Calculated properties

Within r2SCAN+rVV10, a C atom (bonded to 3 H and C; one of 2 alike) of intact adsorbed acetylacetone (enol) on clean (100) surface of copper (coverage = 0.99/nm2) is found to have a min. C-H bond distance of 1.09 Å, a longest C-H bond distance of 1.10 Å, a length of the C–C bond of 1.51 Å and a height relative to the topmost heavy atom of the surface before adsorption of 2.9 Å.

the aqueous cleavage of the Ga-N bond of Ga(OH)F(H2O)-NHGa(OH)2(H2O) (a cluster model of GaN) by HF2⁻ (3 further explicit waters, etchant at 1 mol/L, a path on which the metal first binds the new group) was studied in LC-ωPBE-D3(BJ)/SMD//B3LYP-D4 (remark: this method missed its lab check; includes the metal's uptake of water; the metal may hold too few waters; forms with a further bridge, which can be much lower, were left out), where its G(product complex) − G(separated reactants) at 25 °C equals -30.8 kJ mol⁻¹.

Within HISS, a substitutional silver impurity at the silicon site in quartz (silica) (space group P3221) (net spin moment: 1 μB for charge -2, 0 μB for charge -3, metastable defect configuration for charge -2) (remark: an unsure charge correction) is found to have a mass-weighted structural difference ΔQ = (Σ mi ΔR_i²)^½ between charge states -2 and -3 of 11.32 amu^½ Å and a maximum displacement of any atom between the q = -2 and q = -3 geometries of 0.93 Å.

Titanium at an interstitial site in Ta4N3 (space group I4/mmm) (vacancy-ordered B1 superstructure) was studied in DFT-r2SCAN (remark: not checked against measurements; the ideal crystal is unstable in this method), where its heat of solution of Ti from bulk titanium equals 6.88 eV.

The reaction Hf-O + H2 → Hf-H + H-O of one molecule with one Hf-O bond in amorphous phase of Hf2Si2O5N2 (at one 2.17 Å bond picked as typical, with the attacked Hf bonded to 6 O and 1 N, and the leaving O to 1 Si and 2 Hf at angles of 98° and 121° to the bond, in the product) was studied in r2SCAN+rVV10 (remark: a learned potential made the glass; other bonds change too; the attacked bond doesn't fully break), where its distance of the departing oxygen atom from the attacked hafnium atom equals 2.33 Å, its internuclear distance r between the target hafnium and the molecule's hydrogen atom that attacks it equals 2.05 Å, its internuclear distance r between the attacking and transferred H atoms of the molecule equals 1.98 Å and its distance d(O–H) between the leaving and transferred atoms equals 0.99 Å.

Within HSE06-D3(BJ)//r2SCAN+rVV10, the reaction Zr* + 4 F* + HI(g) → Zr vacancy + ZrF3I(g) + HF(g) at a top Zr atom (originally bonded to 6 F) on amorphous-phase ZrF4 (in-plane supercell area: 1.39 nm2) (remark: r2SCAN+rVV10 missed its lab check on which materials etch; one site of one small amorphous model) is found to have a ΔE_rxn per atom removed (overall reaction) of 2.97 eV.

Within rev-vdW-DF2, the band of the C-N stretch of NH bonded to C and Si (mixed with the rock of CH3 bonded to C; Si-N stretch of NH bonded to C and Si; one mode per cell) at the reacting site before the step O-H* + O-SiH2(NHtBu)* → (O)2SiH2* + tBuNH2 (earlier: SiH2(NHtBu)2 binds at O-H and loses NHtBu as tBuNH2) on amorphous InGaZnO4 with 6.9 OH per nm² (1.2 nm² cell) (remark: such values missed their lab check in r2SCAN+rVV10; one small patch, and a learned potential made the glass) is found to have a harm. freq. of 977 cm⁻¹.

Within LAK on r2SCAN geometries, an In atom (bonded to 4 O; 3.71 Å from the defect) at an O vacancy (charge 0; the missing O was bonded to 4 In; nearest metals In at 1.7 Å, In at 2.4 Å, In at 2.5 Å, In at 2.8 Å and Zn at 3.7 Å) in amorphous In-Zn oxide (In:Zn = 2:1) (remark: such values missed their lab check, which had only other elements; a learned potential made the glass; includes a lasting rearrangement of the glass) is found to have a ¹¹⁵In quadrupole coupling C_Q (eQV_zz/h) of 358 MHz.

polar o-HfO2 with 6.25% of the cations replaced by Sc and 1.56% of the O sites left vacant as compensation (film orientation (001), biaxial strain +1%, one Hf30Sc2O63 SQS, switching path: uniform, via tetragonal) was studied in HSE06 on r2SCAN+rVV10 geometries (remark: not checked against measurements; the tetragonal structure is distorted), where its polarization switching barrier equals 62.1 meV per formula unit.

A surface Zr atom (bonded to 6 O, and to F of the adsorbate; 1.5 Å below the adsorbate-free surface's top heavy atom) beside intact adsorbed ClF3 on hydroxylated monoclinic ZrO2(-111), with 4.5 bridging OH per nm² (coverage 0.75 per nm²) was studied in r2SCAN on r2SCAN+rVV10 geometries (remark: at best metastable, as a reacted form is lower), where its Zr Bader charge (ground state) equals 2.67 e and its q_Bader(Zr) with the core hole (hole charge included) equals 2.74 e.

A complex of a substitutional arsenic impurity at the silicon site and a substitutional vanadium impurity at the silicon site in 4H-silicon carbide (most stable configuration of each charge state) was studied in DFT-r2SCAN (remark: not checked against measurements), where its Ω_rel at q = 0 equals 7.9 Å³, its slope of the defect formation energy versus biaxial strain in the (001) plane (tensile positive) for charge state 0 equals -231 meV/%, its strain derivative of the defect formation energy for uniaxial stress along [100] (tensile strain positive), charge state 0, minimum over defect orientations equals -93 meV/% and its maximum ∂E_form/∂ε over orientations, uniaxial tension along [100] with lateral relaxation, charge state 0 equals -92 meV/%.

Gold at an interstitial site in cubic gallium antimonide was studied in r2SCAN+rVV10 with HSE06 band edges (remark: an unsure finite-size correction; a lower state may be missing; spin-orbit coupling matters here, and is left out; less sure for a partly filled d or f shell), where its transition level ε(0/+) measured from the VBM equals 0.80 eV and its donor ionization energy (0/+) equals 0.08 eV.

gaseous (SiMe2OMe)2O (name: 1,3-dimethoxytetramethyldisiloxane) was studied in G0W0@ωB97X-D3(BJ)//ωB97X-D3(BJ), where its negative of the energy of occupied level 1 relative to vacuum, counted from the highest, degenerate levels grouped equals 10.3 eV, its negative of the energy of occupied level 2 relative to vacuum, counted from the highest, degenerate levels grouped equals 10.4 eV, its negative of the energy of occupied level 3 relative to vacuum, counted from the highest, degenerate levels grouped equals 10.8 eV, its negative of the energy of occupied level 4 relative to vacuum, counted from the highest, degenerate levels grouped equals 11.1 eV, its negative of the energy of occupied level 5 relative to vacuum, counted from the highest, degenerate levels grouped equals 11.5 eV and its negative of the energy of occupied level 6 relative to vacuum, counted from the highest, degenerate levels grouped equals 11.7 eV.

Within r2SCAN+rVV10, a substitutional rhenium impurity at the germanium site in Ge4SeS3 (space group P-1) (at the 2i position of the ordered alloy, a site surrounded by 2 S and 1 Se atoms at 2.48 Å on average) is found to have a nearest-neighbour Re–S distance, charge state +1 of 2.38 Å, a distance of the Re atom from the lattice site, charge +1 of 0.82 Å, a nearest-neighbour Re–S distance, charge state 0 of 2.36 Å, a distance of the Re atom from the lattice site, charge 0 of 0.89 Å, a nearest-neighbour Re–S distance, charge state -1 of 2.35 Å and a distance of the Re atom from the lattice site, charge -1 of 0.88 Å.

Within ωB97M-V//ωB97X-D3(BJ), gaseous CoCp(CO)(NCMe)⁺ (doublet, cation of: (acetonitrile)(carbonyl)(cyclopentadienyl)cobalt) is found to have an electronic energy of the quartet relative to the doublet of 0.47 eV.

Within r2SCAN+rVV10, the etch reaction GaF3(s) + en(g) → GaF3(en)(g) (en = ethylenediamine) of bulk GaF3 (space group R-3c) is found to have a ΔE_rxn per atom removed (overall reaction) of 0.76 eV.

Within optB88-vdW on rev-vdW-DF2 geometries, an ordered monolayer of the phosphonic acid C10H6F17O3P (R-PO(OH)2 → RPO3H* + ½ H2, R = 1H,1H,2H,2H-perfluorodecyl) on bare θ-TaN(0001), ending in Ta (2.69 molecules per nm², 1 per cell) (remark: not checked against measurements; noisy by about 0.05 eV) is found to have a work function of the unfunctionalized surface of 5.27 eV.

Mn replacing Ni at a (011) twin boundary in NiSi (MnP-type) (1.51 solute atoms/nm²) was studied in DFT-r2SCAN (remark: the functionals differ on the solute's moment), where its magnetic moment of the Mn solute equals 1.51 μB.

Within LAK on r2SCAN geometries, an In atom (bonded to 6 O; 2.79 Å from the defect) at interstitial H (charge -1; as a hydroxyl; nearest metals Zn at 2.5 Å, Zn at 2.7 Å, In at 2.8 Å, In at 2.8 Å and In at 3.0 Å) in amorphous ternary oxide containing indium and zinc in a mole ratio of 1 to 1 (remark: such values missed their lab check, which had only other elements; a learned potential made the glass; it may ionize in a larger cell; metals trap two of the electrons, and in HSE06 such forms are almost never as stable as charge +1) is found to have a ¹¹⁵In quadrupole coupling C_Q (eQV_zz/h) of 170 MHz.

Within optB88-vdW//rev-vdW-DF2, the reaction RhCl(CO)2* → RhCl(CO)* + CO* on Rh(211) precovered with 7.5 CO per nm² (1.07 nm² cell) (remark: the same calculation in rev-vdW-DF2 missed its lab check on clean surfaces' barriers; the saddle has no imaginary mode on a rigid slab; any barrier to entering the layer is left out; the saddle is mainly another motion than the bond's breaking) is found to have a transition-state energy relative to the gas-phase reactant of -3.22 eV.

Within r2SCAN+rVV10, a single nickel adatom at an A-type step, with its square microfacet, on Re(0001) (remark: this method missed its lab check on barriers) is found to have a terrace migration energy for hopping, upper terrace of 0.365 eV, a step-edge diffusion barrier (hopping along the step's foot) of 0.967 eV, an activation energy for hopping down over the step edge, starting at the upper edge of 0.649 eV, a Schwoebel barrier for hopping over the step edge (descent saddle less terrace saddle) of 0.323 eV, an activation energy for step descent via the exchange mechanism, starting at the upper edge of 0.653 eV and an additional step-edge barrier for exchange descent, taken as descent saddle energy minus terrace saddle energy of 0.326 eV.

tungsten (space group Pm-3n) (A15 structure, (001)[110] shear, all other stress components relaxed) was studied in DFT-r2SCAN (remark: the structure may change to another form before the highest stress; past the first instability in r2SCAN), where its true shear stress at a shear strain of 45.5% equals 22.1 GPa.

Within PBEsol on r2SCAN geometries, Cr_{i} diffusion in iridium monosilicide (space group Pnma) (lattice parameters b < a < c) (remark: not checked against measurements) is found to have a migration energy along [010] of 1.95 eV, a migration energy in the (100) plane of 1.98 eV, a migration barrier in all three dimensions of 2.15 eV and a formation energy of the highest transition state for Cr migration, referenced to bulk Cr of 4.02 eV.

The band of the Si-H stretch of SiH bonded to three Si (one mode per cell) at the reacting site after the step Si2H6(g) → SiH3* + SiH3* (at two bonded surface atoms (bare Si and bare Ge)) on otherwise H-passivated (110) surface of Si (slab model with a cell area of 1.3 nm²) was studied in rev-vdW-DF2 (remark: not checked against measurements; the product may have lower forms), where its IR intensity per cell with the field normal to the surface equals 6.3 km/mol.

Within DFT-PBEsol, Mg diffusion along the coincident-site Cu(111)/SiO2(0001) heterointerface (O-terminated α-quartz SiO2) (lattices matched 4:1 by surface cells, in-plane rotation 0°, SiO2 lattice strained to fit by 2.8% and 2.8%) (remark: the same calculation in r2SCAN missed its lab check; an idealized interface; may depend on the cell's width) is found to have a Mg interstitial(cy) migration barrier along [1-21] of 1.38 eV.

Within r2SCAN+rVV10, the etch step *OH + *OH → *O + H2O(g) (H2O forming from OH and a neighbouring OH; once the site has reacted with 2 HF) on clean hexagonal La2O3(0001) (lateral cell size: 1.20 nm²) (remark: not checked against measurements; other bonds change too) is found to have an E_des of the gaseous product of 0.81 eV.

Within r2SCAN+rVV10, the band of the Si-O stretch of OH bonded to Si (2 modes per cell) at the reacting site before the step O-H* + SiMe3(NMe2) → O-SiMe3* + HNMe2 on β-Si3N4(0001) with 6.0 OH and 6.0 NH per nm² (1.5 nm² cell) (remark: such values missed their lab check in r2SCAN+rVV10) is found to have an intensity-weighted band center in the harmonic approximation of 920 cm⁻¹ and a harmonic freq. (deuterated, H → D) of 918 cm⁻¹.

Within HSE06 on r2SCAN geometries, a Ga atom (bonded to 5 O at 1.83 to 2.08 Å) in amorphous ternary oxide containing gallium and zinc in a mole ratio of 5 to 1 (defect-free, melt-quenched sample 3) (remark: such values missed their lab check; a learned potential made the glass) is found to have a ⁷¹Ga quadrupole coupling constant (C_Q) of 24.4 MHz.

Within optB88-vdW//rev-vdW-DF2, the reaction Zr(N(CH3)2)* + H* → Zr* + HN(CH3)2* on Al-terminated D023-ZrAl3(110) (remark: the same calculation in rev-vdW-DF2 missed its lab check) is found to have a barrier height from the separately adsorbed reactants of 2.17 eV.

Within harmonic transition-state theory on optB88-vdW//rev-vdW-DF2, the reaction Hf(NH2)CpCl3* → Hf(HCl)Cp(NH)Cl2* on Hf/N-terminated HfN(100) (remark: the same calculation in rev-vdW-DF2 missed its lab check on barriers; the path's real top is probably higher; probably too high; only an estimate, as no saddle converged) is found to have a decadic logarithm of the forward rate coefficient in s⁻¹ at 200 °C of -11.6, a decadic logarithm of the forward rate coefficient in s⁻¹ at 300 °C of -7.0 and a decadic logarithm of the forward rate coefficient in s⁻¹ at 400 °C of -3.8.

O on As's site at the B core of the 90° Shockley partial in BAs (space group F-43m) (Burgers vector 1/6⟨112⟩, line along ⟨110⟩, glide plane (111), core structure: glide set, with the double-period reconstruction, one defect per 13.5 Å of line) was studied in DFT-r2SCAN, where its shortest interatomic distance from O in the bulk crystal (charge state 0) equals 1.45 Å, its Löwdin charge of O in the bulk, charge state 0 equals -0.42 e, its Hirshfeld-projected atomic moment of oxygen in the bulk for defect charge 0 equals 0.05 μB and its relaxation volume in the bulk, charge state 0 equals -2.3 Å³.

Within DFT-PBEsol, the band of the O-H stretch of weakly hydrogen-bonded OH bonded to Al and Hf (one mode per cell) at the reacting site after the step O-H* + AlEt3 → O-AlEt2* + C2H6 on hydroxylated monoclinic HfO2(-111), with 2.3 terminal OH and 2.3 bridging OH per nm² (1.3 nm² cell) (remark: such values missed their lab check in r2SCAN+rVV10; the product may have lower forms) is found to have a harm. freq. of 3580 cm⁻¹.